DFT results

crystal, space group, case, functional, remark, result
SnCsSb, "R3m, rhombohedral", -, vdW-DF2, -, volume per atom 46.6 Å³/atom
Sb6S2Se2Te5, "C2/m, monoclinic", -, rVV10, without LO-TO splitting, maximum zone-center phonon frequency (no LO-TO splitting) 225 cm⁻¹
Ge2SSeTe2, "Pm, monoclinic", -, HSE, doubtful, calculated Eg^dir 0.859 eV
LaK2RbBr6, "R3, rhombohedral", -0.5% biaxial strain in the (0001) plane, MACE-MPA-0+D3(BJ) (machine-learned potential), -, E(ε) − E(0) 0.126 meV/atom; average in-plane stress (tensile positive) -0.097 GPa
Zn3STe2, "P3m1, trigonal", -, PET-OMat-S (machine-learned potential), -, lowest optical phonon frequency at Γ (imaginary shown as negative) 37.18 cm⁻¹; average κL at 300 K 5.062 W/m-K; κL perpendicular to c at 300 K 4.936 W/m-K; lattice thermal conductivity parallel to c (300 K) 5.315 W/m-K; lattice thermal conductivity (κxx + κyy + κzz)/3 at 300 K with one isotope per element 5.162 W/m-K
Ag6Sc3Y, "Amm2, orthorhombic", -, r²SCAN, -, mean interatomic distance between yttrium and its 14 nearest neighbouring atoms 3.208 Å
AlIn4AsN2Sb2, "Cm, monoclinic", -, GAM, -, DOS within ~0.4 eV of EF 0.145 states/eV per atom
NiHf6Ge2, "P-62m, hexagonal", -1% uniaxial strain along [0001], r2SCAN+SOC, -, "DOS within ~0.2 eV of EF 0.759 states/eV per atom; E(ε) − E(0) 0.617 meV/atom; σ (uniaxial, tension positive) -0.980 GPa"